Simulation summary

| formula | space group | system | theory | remark | result |
|---|---|---|---|---|---|
| PuIr2Si2 | P4/nmm | Ga substituting for Si (4-fold site), 25% Ga | HSE06 hybrid DFT | not the ground state | density of states within about 0.4 eV of the Fermi energy 0.421 states/eV per atom; spin polarization near E_F -1.66 %; net spin magnetization integrated over the cell 10.17 Bohr magnetons; max. atomic spin moment m_s 4.814 Bohr magnetons |
| ZrCd3 | Pm-3m | neutral C interstitial, 32-atom cell | r2SCAN meta-GGA | - | maximum host-atom displacement Δr_max 0.159 Å |
| Sc₃ZrSn₂ | P4̄m2, tetragonal | point defect Va_Zr (q = 0), 24-atom cell, from the pure elements | r2SCAN meta-GGA | - | energy of formation 1.55 eV |
| Ge₂Si₇C | Imm2, orthorhombic | - | AM05 | - | arithmetic mean of the Voigt and Reuss shear moduli 60.51 GPa; Young's modulus (Voigt–Reuss–Hill average) 150.6 GPa; ν (Hill average) 0.244; H_V (empirical estimate) 9.138 GPa |
| Ca₂Rh₄NiB₄ | Fmmm, orthorhombic | - | TM | - | density of states within about 0.4 eV of the Fermi energy 0.189 states/eV per atom |
| Mg₂Ge₂PSbAs₂ | C2, monoclinic | - | mTASK | - | direction-averaged hole mass m_h (harmonic mean) 0.267 m_0 |
| scandium digermanide (ScGe₂) | Fddd, orthorhombic | - | r2SCAN+SOC | - | density of states within about 0.4 eV of the Fermi energy 0.397 states/eV per atom |
| MgRh₄ZnGa₂ | P4/mmm, tetragonal | point defect Rh_Zn (q = 0), 32-atom cell | EV93 | - | density of states within about 0.4 eV of the Fermi energy 0.438 states/eV per atom |
| MgLaPt | P4/nmm, tetragonal | (100) surface plane, 8.4 Å film | TM | - | density of states within about 0.2 eV of the Fermi energy 0.713 states/eV per atom |
| Si₁₃C | Imm2, orthorhombic | - | r2SCAN meta-GGA | - | lattice parameter a 3.736 Å; lattice parameter b 26.32 Å; lattice constant c 5.278 Å |
| HfSSe | P1, triclinic | point defect Sb_Se (site 1 of 5), 1 in 10 | r2SCAN+D3(BJ)-ATM | doubtful: it includes the strain energy of another functional's geometry | ΔE_sub 2.89 eV |
| Rh4InSe8 | F-43m | - | HSE06 hybrid DFT | - | density of states within about 0.4 eV of the Fermi energy 0.477 states/eV per atom |
| Ti₂Pd₉Al | P4/mmm, tetragonal | point defect Si_Al, 1 in 4 | DFT (PBEsol) | - | density of states within about 0.4 eV of the Fermi energy 0.433 states/eV per atom |
| AuCu₂Zn | Pmm2, orthorhombic | (110) surface plane, 10.8 Å film | r2SCAN meta-GGA | - | mean nearest-neighbour distance 2.542 Å; z_max − z_min of the slab's atomic positions 8.963 Å; smallest interatomic separation 2.482 Å |
| ScInS2 | - | (11-20) film, about 7 Å thick (on the ordered crystal's own axes), with Te for the outermost S | DFT-LDA | - | ionization energy 4.92 eV |
| Pt₃Cu₅ | R3̄m, rhombohedral | point defect Co_Pt, 1 in 12 | r2SCAN meta-GGA | - | lattice parameter a 5.354 Å; lattice constant c 12.68 Å; mean dopant-site bond length (CN = 12) 2.610 Å; ΔV_atom/V_atom -0.977 % |
| Na₆CrFeSi₂C₂O₁₄ | Pm, monoclinic | - | HISS | not the ground state | calculated band gap E_g 4.81 eV |
| scandium triiodide (ScI₃) | - | point defect Ti_Sc in a sheet, 1 in 8 | r2SCAN meta-GGA | - | ΔE_sub 2.03 eV |
| UWC2 | Pnma | (001) surface, 5.5 Å film | SG4 | - | work function Φ 4.68 eV |
| Ba₅Sr₄Ca₄ | P1̄, triclinic | point defect Va_Ba (q = 0) (site 1 of 3), 26-atom cell, from the pure elements | PET-OMat-S (machine-learned potential) | - | energy of formation 0.77 eV |
| FrCrSe₂ | R3m, rhombohedral | - | mBJ | - | max. atomic spin moment m_s 2.900 Bohr magnetons |
| BaTi2AlO6 | Cm | neutral H interstitial, 30-atom cell | DFT (PBEsol) | - | density of states within about 0.4 eV of the Fermi energy 0.315 states/eV per atom; spin polarization near E_F 48.80 %; net spin magnetization integrated over the cell 1.996 Bohr magnetons; max. atomic spin moment m_s 0.303 Bohr magnetons |
| Cs2TiBr5I | I4mm | - | DFT (PBEsol) | doubtful | average electron effective mass 1.77 m_0 |
| VTaCSe₂ | P3m1, trigonal | sheet, 2 layers | DFT-LDA | doubtful | work function Φ 5.06 eV |
| Cd₄At₇Cl | P1, triclinic | - | optPBE-vdW | - | direction-averaged hole mass m_h (harmonic mean) 0.448 m_0 |
| calcium hafnium sulfide (CaHfS₃) | Pnma, orthorhombic | (100) surface plane, 7.0 Å film | r2SCAN meta-GGA | - | calculated lowest direct band-gap energy E_dir 2.328 eV |
| Ti₃Ru₂Pt | P4/mmm, tetragonal | - | HSE06 hybrid DFT | - | density of states within about 0.2 eV of the Fermi energy 0.556 states/eV per atom |
| UOS | P4/nmm | (100) surface, 5.6 Å film | r2SCAN meta-GGA | - | calculated band gap E_g 0.36 eV |
| MgCd₂S₃ | P3̄m1, trigonal | - | DFT (PBEsol) | - | formation energy per atom -0.85 eV/atom |
| Ca₂Cu₄Si₃P | P4mm, tetragonal | point defect Cu_Si (q = 0) (site 3 of 3), 40-atom cell | r2SCAN meta-GGA | - | average nearest-neighbor outward relaxation at the defect site 0.062 Å; maximum host-atom displacement Δr_max 0.074 Å |
| Cs₂OsZnC₆N₆ | Fm3̄m, cubic | point defect Rh_Os, 1 in 4 | HSE06 hybrid DFT | - | calculated largest energy gap near the Fermi level 3.402 eV; calculated energy separation between the highest filled and lowest empty states 1.643 eV; net spin magnetization integrated over the cell 1 Bohr magnetons; max. atomic spin moment m_s 0.591 Bohr magnetons |
| Sr2PdZn | R3m | (11-20) surface, 4.4 Å film | DFT-LDA | - | calculated band gap E_g 0.00 eV |